First-principles data

Compound & Symmetry & Case & Functional & Theoretical band gap [eV] & experimental value \\
\hline
orthorhombic TiSi₂O₆ & C222, orthorhombic & on the lattice of Si2GeO6 & r2SCAN & 4.96 & - \\
rhombohedral zinc metastannate & R32, rhombohedral & at 2.5 GPa & r2SCAN & 1.94 & ZnSnO3 (phase not stated): band gap 3.5 eV (1e+20 carriers per cm³) \\
triclinic Ge₂BiSbTe₅ & P1, triclinic & P1 order with 67% unlike pairs & PBEsol+SOC & 0.00 & - \\
zinc-blende GaP & F-43m & - & PBE+SOC & 1.56 & band gap 2.26 eV (cubic, 300 K) \\
ZnIn5 & R32 & +0.5% biaxial strain in the (0001) plane & r2SCAN & 0.00 & - \\
orthorhombic Sn₂PbSrO₆ & Amm2, orthorhombic & - & WC & 0.89 & - \\
hexagonal V₃ScAs₅ & P6̄2m, hexagonal & at 6 GPa & r2SCAN & 0.00 & - \\
Bi2InSbSe6 & R3m & - & HSE06 & 0.60 & - \\
tetragonal AlScLu₂O₆ & P4/mmm, tetragonal & - & HSE06 & 4.11 & - \\
tetragonal Al₂GaInSb₄ & P4̄m2, tetragonal & - & GW (G0W0@PBE) & 0.84 & - \\
tetragonal Cr₃W₂Ta₃N₄ & P4mm, tetragonal & +2.4% biaxial strain in the (001) plane & r2SCAN & 0.00 & - \\
monoclinic VInP₂Cl₂ & Pm, monoclinic & -0.5% biaxial strain in the (100) plane & LDA & 0.16 & - \\